alpha-Al$_{2}$O$_{3}$, magnesium atom occupying an aluminum lattice site complexed with an oxygen vacancy, charge 0, spin 1/2, about C1 symmetry, nucleus: Al with 5 O at 1.80 to 1.96 Å, 2.91 Å from the atom with the most spin | PBEsol on HSE06 geometries (remark: the isotropic part lacks core polarization) | isotropic ²⁷Al hyperfine coupling a 64.0 MHz | axial ²⁷Al hyperfine coupling b (A∥ = a + 2b) 8.07 MHz